DFT results

wurtzite AlN (space group P63mc), Be on Al's site next to a vacancy of N, charge -1, spin 1/2, about Cs symmetry, nucleus: Al with 4 N at 1.86 to 1.91 Å, 5.86 Å from the atom with the most spin, mean of 2 alike by r²SCAN on HSE06 geometries (remark: the sign means little, as η is near 1) -> ²⁷Al quadrupolar coupling constant 2.76 MHz